PBE0@PBE gives B1 rubidium bromide (-1.5% biaxial strain in the (110) plane) a theoretical smallest valence-to-conduction band gap at the same k-point of 6.091 eV. Measurements on unstrained RbBr (rocksalt, Fm-3m) find a band gap of 7.4 eV.
SCAN predicts that Al6NP3Sb2 [P3m1] (at 4.5 GPa) has a theoretical E_gap of 0.00 eV.